Calculated properties

CHGNet 0.3.0 (machine-learned potential) predicts that the (110) surface of face-centered cubic cobalt (20.0 Å thick layer) has a surface energy γ of 1.7 J/m2. Experiment gives Co (Fm-3m) a mean surface energy of 2.282 J/m² (high temperature, near melting point). DFT-r2SCAN gives AuTl$_{2}$ (I4/mcm) a DOS within ~0.2 eV of E$_{F}$ of 0.371 states/eV per atom.